First-principles data

At the scalar-relativistic ωB97M-V level, an isolated pair of neutral B and Hf atoms (lowest electronic state found, relative to the separate atoms) (remark: not checked against measurements; lacks spin-orbit coupling, which matters here) shows a two-body interaction energy at 0.7 Å separation of 185.2 eV, a two-body interaction energy at 0.8 Å separation of 109.8 eV, a two-body interaction energy at 0.9 Å separation of 64.95 eV, a two-body interaction energy at 1 Å separation of 38.61 eV, a two-body interaction energy at 1.1 Å separation of 23.20 eV and a two-body interaction energy at 1.2 Å separation of 13.96 eV.
According to scalar-relativistic MP2, an isolated pair of neutral F and Fe atoms (lowest electronic state found, relative to the separate atoms) (remark: not checked against measurements) has a two-body interaction energy at 0.125 Å separation of 11315.3 eV, a two-body interaction energy at 0.15 Å separation of 8185.2 eV, a two-body interaction energy at 0.2 Å separation of 4645.5 eV, a two-body interaction energy at 0.25 Å separation of 2881.3 eV, a two-body interaction energy at 0.3 Å separation of 1922.2 eV and a two-body interaction energy at 0.35 Å separation of 1345.6 eV.
At the scalar-relativistic Hartree-Fock level, an isolated neutral Mg–Au atom pair (lowest-lying state found, measured from the free-atom dissociation limit) (remark: not checked against measurements) shows a two-body interaction energy at 2 Å separation of 0.792 eV and a two-body interaction energy at 2.2 Å separation of -0.321 eV.
At the scalar-relativistic Hartree-Fock level, an isolated pair of neutral Ar and Ge atoms (lowest electronic state found, relative to the separate atoms) (remark: not checked against measurements) shows a two-body interaction energy at 1.8 Å separation of 5.108 eV, a two-body interaction energy at 2 Å separation of 2.618 eV, a two-body interaction energy at 2.2 Å separation of 1.383 eV, a two-body interaction energy at 2.4 Å separation of 0.742 eV, a two-body interaction energy at 2.6 Å separation of 0.398 eV and a two-body interaction energy at 2.8 Å separation of 0.212 eV.
According to scalar-relativistic ωB97M-V, an isolated neutral Co–Kr atom pair (lowest-lying state found, measured from the free-atom dissociation limit) (remark: not checked against measurements) has a two-body interaction energy at 0.6 Å separation of 879.7 eV, a two-body interaction energy at 0.7 Å separation of 515.9 eV, a two-body interaction energy at 0.8 Å separation of 300.9 eV, a two-body interaction energy at 0.9 Å separation of 177.2 eV, a two-body interaction energy at 1 Å separation of 109.1 eV and a two-body interaction energy at 1.1 Å separation of 69.19 eV.
According to scalar-relativistic r2SCAN, an isolated neutral Zn–Se atom pair (lowest-lying state found, measured from the free-atom dissociation limit) (remark: not checked against measurements) has a two-body interaction energy at 1.2 Å separation of 38.93 eV, a two-body interaction energy at 1.3 Å separation of 24.11 eV, a two-body interaction energy at 1.4 Å separation of 14.57 eV, a two-body interaction energy at 1.5 Å separation of 8.380 eV, a two-body interaction energy at 1.6 Å separation of 4.370 eV and a two-body interaction energy at 1.8 Å separation of 0.245 eV.
At the scalar-relativistic CCSD(T) level, an isolated neutral P–Cr atom pair (lowest-lying state found, measured from the free-atom dissociation limit) (remark: not checked against measurements; less sure, as one determinant describes the pair poorly) shows a two-body interaction energy at 1.1 Å separation of 40.25 eV.
At the scalar-relativistic LDA level, an isolated pair of neutral B and Co atoms (lowest electronic state found, relative to the separate atoms) (remark: not checked against measurements) shows a two-body interaction energy at 0.35 Å separation of 765.6 eV, a two-body interaction energy at 0.4 Å separation of 544.8 eV, a two-body interaction energy at 0.45 Å separation of 396.8 eV, a two-body interaction energy at 0.5 Å separation of 290.7 eV, a two-body interaction energy at 0.6 Å separation of 154.9 eV and a two-body interaction energy at 0.7 Å separation of 81.74 eV.